Simulation summary

compound & symmetry & case & functional & remark & result \\
\hline
Zr$_5$Pb$_3$O & P6$_3$/mcm & F$_\text{O}$ defect, 1-in-4 replacement & PBEsol & - & DOS near E$_F$ (about ±0.4 eV) 0.575 states/eV per atom \\
MnFe$_6$Ga & P$\bar{6}$m2 & neutral V$_\text{Fe}$ defect (site 1 of 2), 24 atoms/cell & PBEsol & doubtful & DOS near E$_F$ (about ±0.4 eV) 1.048 states/eV per atom; spin polarisation in the vicinity of the Fermi level -3.42 %; total spin moment per cell 16.04 μB; maximum site-projected spin moment 2.644 μB \\
MoSi$_2$ (moly disilicide) & Pnma & Re$_\text{Mo}$ defect, 12.5% Re substitution & HSE06 & - & DOS near E$_F$ (about ±0.4 eV) 0.092 states/eV per atom \\
Ir4Rh & C2/m & - & r2SCAN & - & DOS near E$_F$ (about ±0.4 eV) 0.967 states/eV per atom \\
La8Sn5P & I-4 & - & HSE06 & - & DOS near E$_F$ (about ±0.4 eV) 0.553 states/eV per atom \\
In$_5$AlN$_4$As$_2$ & P3m1 & Cd$_\text{In}$ defect (site 1 of 5), 1-in-15 replacement & HISS & - & DOS near E$_F$ (about ±0.4 eV) 0.105 states/eV per atom \\
Hf$_3$Zr$_2$C$_2$N$_3$ & Cm & Cl$_\text{C}$ defect (next to 3 Hf and 3 Zr), 1-in-6 replacement & r2SCAN & - & DOS near E$_F$ (about ±0.4 eV) 0.260 states/eV per atom \\
SrPd$_2$GaSi & P4/nmm & In$_\text{Si}$ defect, 1-in-8 replacement & HSE06 & - & DOS near E$_F$ (about ±0.4 eV) 0.435 states/eV per atom \\